First-principles data

half-Heusler ScNiBi [F-43m], (110) surface, 8.7 Å film by HSE -> theoretical band gap 0.4 eV
Sn$_{3}$Si$_{4}$C$_{3}$ [#1], neutral carbon vacancy (site 3 of 3), 30-atom supercell by SG4 -> density of states within about 0.4 eV of the Fermi level 0.266 states/eV per atom